With harmonic transition-state theory on r2SCAN+rVV10//rev-vdW-DF2, we obtain for the conversion of adsorbed Mo(C2H5)Cl4 and adsorbed hydrogen into adsorbed MoCl4 and adsorbed C2H6 on Mo(110) (remark: the same calculation in rev-vdW-DF2 missed its lab check on barriers; only an estimate, as no saddle converged; a reactant or product has no intact minimum; further bonds break past the saddle) a log10 of the backward rate constant in s⁻¹ (300 °C, per site at unit coverages) of -4.1.